Calculated properties

crystal & case & theory & remark & segregation energy relative to the most stable bulk Ru site (negative = bound) [eV] \\
\hline
C_i at the asymmetric 64° GB (8 9̄ 1 12)/(3 2 5̄ 1̄8), hcp Ru & number 32 of 106 candidate sites, most stable first, ranked by a machine-learned force field, solute areal density 0.8 nm⁻² & PBEsol & not checked against measurements & -0.97 \\